Calculated properties

crystal & system & theory & remark & electron affinity [eV] \\
\hline
ScSb3Se4Te2 & sheet, +3% uniaxial strain in its plane, at right angles to a shortest lattice vector & DFT-LDA & doubtful & 5.02 \\
VCl3 (vanadium(III) chloride) & sheet & r²SCAN+rVV10 & - & 6.12 \\
ScSbSe3 & sheet, ε_biax = +1.6% in plane & DFT-LDA & doubtful & 5.50 \\
SnS2 (tin disulfide) & sheet & DFT (PBEsol) & - & 5.23 \\
Ge2SeTe & sheet, +3% uniaxial strain along the shortest lattice vector & HSE06 hybrid DFT & doubtful & 3.64 \\
As5P & sheet, +1.5% biaxial strain in its plane & DFT-LDA & doubtful & 4.11 \\
Sb2S3 (antimony trisulfide) & sheet, εxx = +1.6%, other strain components zero, x ∥ shortest lattice vector & r2SCAN meta-GGA & - & 4.22 \\
B2NSb & sheet & DFT-LDA & - & 4.65 \\
CdSn5O6 & sheet & r2SCAN meta-GGA & doubtful & 3.24 \\
SnMgSSe & sheet & DFT (PBEsol) & doubtful & 4.23 \\
InGa2TeSe2 & sheet, +1% in-plane uniaxial strain perpendicular to the shortest lattice vector & DFT (PBEsol) & doubtful & 4.03 \\
In2TeSe & sheet & HSE06 hybrid DFT & doubtful & 4.28 \\